Ti₃VAl₂C₂ in P3̄m1, no. 164 by MS-B86bl => electronic DOS in a window of about ±0.4 eV centered on the Fermi energy 0.428 states/eV per atom
TaAsO₅, (100)-oriented slab, approximately 10 Å thick, indexed in the ordered unit cell, with S on the outermost O sites by LDA => ionization potential (IP) 6.39 eV
B2 VTc(110) surface, film 6.3 angstroms in thickness by HSE06 (remark: doubtful: it includes the strain energy of another functional's geometry) => E_surf 3.53 J m⁻²
monoclinic lanthanum tantalate in P2₁/c, no. 14 by SevenNet-l3i5 (machine-learned potential) => ΔE_f -3.25 eV per atom